First-principles data

alpha-sodium monouranate, Mg atom occupying a Na lattice site, substitution level 1/8 by PBEsol -> lattice constant a 5.572 Å, lattice constant b 9.843 Å, lattice constant c 3.477 Å, mean distance from the doped site to its 7 nearest neighbours 2.318 Å, change in volume per atom -1.612 %
ordered Ta₀.₆Nb₀.₄N (P-6m2) by r2SCAN -> lattice constant a 2.943 Å, lattice constant c 14.41 Å